First-principles data

CaGe2Mn2Sr [P4mm, No. 99] was studied in r2SCAN, where its formation energy equals -0.59 eV/atom.
Within r2SCAN+rVV10, InKS6Sn2 [Cmcm, No. 63] is found to have an energy given off on taking up O2 of 4.42 eV per molecule and a mass that the first step takes up as O2 of 5.5 %.
Within r2SCAN+U, Mg4Ni2O8Pt [Pmmm, No. 47] is found to have a largest atomic moment of 1.65 μB, a magnetisation of 0.00 T and a lead of parallel spins over the best other order of -83 meV per magnetic atom.
Within r2SCAN, La6Mn4O7P4 [Cm, No. 8] is found to have a density of 5.55 g/cm³, an energy above competing phases of 54 meV/atom and a cohesive energy of 5.85 eV/atom.
As6Fe2Os [Pnnm, No. 58] was studied in r2SCAN, where its formation energy equals -0.17 eV/atom.
TiV2I6 [P-3m1] was studied in r2SCAN+U+rVV10, where its density equals 5.08 g/cm³ and its energy above competing phases equals 2 meV/atom.
Within PBE, Ni2Si2TiZr [Pmn2_1, No. 31] is found to have a volume of 14.2 Å³/atom.
Within r2SCAN, MgTe6Zr3 [R-3, No. 148] is found to have a formation energy of -1.05 eV/atom.